DFT-r2SCAN gives the (110) face of tetragonal Al2GeTe (#122) (film 14.8 angstroms in thickness) a specific surface energy of 0.69 J/m^2. DFT-HSE06 gives the (110) surface of La2CoPtGe4 (Amm2) (6.1 Å film) (remark: doubtful: it includes the strain energy of another functional's geometry) a specific surface energy of 1.20 J/m^2. DFT-r2SCAN predicts that the (100) face of orthorhombic Sc5Si2Te2 (#64) (film 14.2 angstroms in thickness) has a specific surface energy of 0.43 J/m^2. DFT (LDA) gives the (110) face of cubic TiFeCuAl (#216) (film 4.1 angstroms in thickness) (remark: doubtful: it includes the strain energy of another functional's geometry) a specific surface energy of 2.14 J/m^2.